Computed values

MgGaAlS4 (No. 82) | DFT (r2SCAN) | theoretical smallest direct band-gap energy Eg,dir 3.72 eV
Au3Bi5Sb (No. 157) | DFT (r2SCAN) | formation energy per atom 0.00 eV atom⁻¹
wurtzite CdTe (P63mc), interstitial H | r2SCAN+rVV10 | E_bind (single H interstitial) -1.95 eV | relaxation volume of one H interstitial 1.3 Å^3 | total magnetic moment of the cell with one extra H atom relative to the pristine cell 1 μ_B
Ba6ZrO8 (Fm-3m) | r2SCAN+rVV10 | rigidity modulus 43 GPa | modulus of elasticity in tension 109 GPa
Hf2Se (P63/mmc), (0001) surface | BEEF-vdW, on RPBE's structures | adsorption energy ΔE_H calculated with the BEEF-vdW functional -1.02 eV
Ba3La2Ti2Nb2O15 (No. 150), spin polarisation off | DFT (r2SCAN) | theoretical smallest direct band-gap energy Eg,dir 3.09 eV
Zn2GeSiN4 (Pmn21) | hybrid DFT (HSE06) | theoretical band-gap energy 3.48 eV
Mg6SiO8 (No. 225) | DFT (r2SCAN) | compression modulus 159 GPa
LiSbF4 (P213) | r2SCAN+rVV10 | ρ_calc 4.34 g cm⁻³ | formation energy with respect to competing phases -1 meV/atom | cohesive energy (E_coh) 4.05 eV atom⁻¹
Ca4SiN4 (No. 14) | DD-r2SCANH | difference between the lowest direct and fundamental band gaps (E_dir − Eg) in DD-r2SCANH 0.00 eV
TmRuZn (No. 62) | DFT (r2SCAN) (remark: 4f moments left out) | magnetic moment per atom 0.00 μB per atom
La3Ru8B6 (111) (No. 69) | DFT (r2SCAN) | r2SCAN E_ads(H2O, molecular) -0.89 eV
MgCdSi2Sb4 (No. 82) | DFT (r2SCAN) (remark: no self-trapped carrier was found) | hole self-trapping energy 0.00 eV
Ti2NbGe2 (No. 127), compare: mixture | RPBE against the same mixture relaxed again | RPBE energy relative to the mixture of competing phases 19 meV/atom
Zn2GeS4 (101) (No. 121) | DFT (r2SCAN) | surface energy σ 0.38 J/m²
NaBC (P63/mmc) | hybrid DFT (HSE06) | theoretical smallest direct band-gap energy Eg,dir 2.03 eV
AgCd2AlO4 (Pmn21) | DFT (r2SCAN) | hydrogenic donor binding energy 42.8 meV | hydrogenic donor radius 17.0 angstrom | ε_static (point-charge screening) 9.9
cesium metatitanate (Cs2TiO3) (No. 63) | hybrid DFT (HSE06) | theoretical band-gap energy 5.01 eV
Hf2NbTl (P4/mmm), face: (0 0 1) | DFT (r2SCAN) | γ_(001) for the most stable termination 0.66 J/m² | work function Φ of the (001) surface (lowest-energy termination) 3.60 eV
tantalum digermanide (TaGe2) (No. 62) | DFT (r2SCAN) | energy cost of the most favourable interchange of two atoms of different species 2.43 eV
CaInSb (No. 63) | r2SCAN+rVV10 | rigidity modulus 28 GPa | modulus of elasticity in tension 68 GPa
Co4Ir3 (Immm), dilute Li solute | DFT (r2SCAN) | solution energy of Li relative to its pure element -0.16 eV | E_sol(Li) at the solubility limit 0.63 eV | volume change per Li solute atom 1.1 Å^3
Ca2PbAlF9 (P-1) | hybrid DFT (HSE06) | theoretical smallest direct band-gap energy Eg,dir 7.41 eV
Hf2TiSi2 (201) (No. 127) | DFT (r2SCAN) | work function 4.25 eV
stannite-type CuZn2InS4 | hybrid DFT (HSE06) | theoretical smallest direct band-gap energy Eg,dir 2.05 eV
Sr7Mo4O19 (C2/m) | hybrid DFT (HSE06) | theoretical smallest direct band-gap energy Eg,dir 3.47 eV | theoretical band gap with SOC 3.43 eV
LaAg(IO3)4 (No. 9) | r2SCAN+rVV10 | compression modulus 46 GPa
CsTl4Bi2 (Cmmm) | r2SCAN+rVV10 | ρ_calc 8.98 g cm⁻³ | formation energy with respect to competing phases 38 meV/atom | cohesive energy (E_coh) 2.34 eV atom⁻¹ | total density of states (TDOS) at EF 0.41 per eV per atom
Ba2CaP2 (P21/c) | r2SCAN+rVV10 | theoretical band-gap energy 1.76 eV
cesium hexabromouranate(V) (CsUBr6) (No. 148) | r2SCAN+rVV10 | average volume per atom 35.5 Å³ per atom
La2Zn2O5 (No. 62) | NEVPT2 | position of the ³T_2(³F) band of Ni²⁺ 1.243 eV | E(³T_1(F)) of Ni²⁺ 2.16 eV | E(³T_1(P)) of Ni²⁺ 3.75 eV
Y2Se3 (Fddd) | DFT (r2SCAN) | average volume per atom 29.1 Å³ per atom